DFT results

formula	symmetry	case	functional	remark	result
ordered Cs₀.₅K₀.₅MgSb₀.₅As₀.₅	Imm2	-	r²SCAN	-	hole mass (harmonic mean over directions) 0.592 m_e; shear modulus (Hill average) 12.33 GPa; Young's modulus (Hill average) 30.43 GPa; energy of mixing from CsKMg2Sb2 and CsKMg2As2 in the P4mm structure 9.356 meV/atom; Poisson's ratio (Hill average) 0.234; longitudinal speed of sound in a polycrystal 3.163 km/s
K3LaF6	C2/m	-	r²SCAN	doubtful	hole mass (harmonic mean over directions) 5.315 m_e
Mn₃Co₅ intermetallic	Pmm2	-	rev-vdW-DF2	doubtful	net magnetic moment 0.49 μB per atom
YCu₂Bi₂Te₂O₄	I4/mmm	neutral copper antisite on the tellurium site (Cu_Te), 33-atom supercell, referenced to the pure elements	r²SCAN+D3(BJ)	-	formation energy 2.59 eV
LaBrI₂	-	substitutional sulfur on the bromine site (S_Br) in a sheet, on 1 of 8 sublattice sites	HISS	-	electron affinity 5.29 eV
CaCu₄Zn₂ intermetallic	I4/mmm	-	r²SCAN+D4	-	volume 14.4 Å³ per atom
Rb₂OsO₄ (rubidium osmium oxide)	I4̄2m	(101)-oriented surface, 5.1 Å thick layer	MACE-MPA-0 (machine-learned potential)	-	surface energy 0.17 J/m²
CoCu₅Al intermetallic	R3m	-	MACE-MPA-0 (machine-learned potential)	without LO-TO splitting	highest zone-center phonon frequency 297 cm⁻¹